DFT results

| crystal | system | theory | remark | ⁷¹Ga C_Q [MHz] |
|---|---|---|---|---|
| amorphous InGaZnO4 (cooled at 270 K/ps) | Ga atom (bonded to 4 O; 3.17 Å from the defect) at interstitial H (charge -1; as H on metal; nearest metals In at 1.8 Å, Zn at 2.0 Å, Zn at 2.5 Å, Ga at 3.2 Å and Zn at 3.2 Å) | LAK on r²SCAN geometries | such values missed their lab check; a learned potential made the glass; usually not the lowest form at this charge; includes a lasting rearrangement of the glass | 15.8 |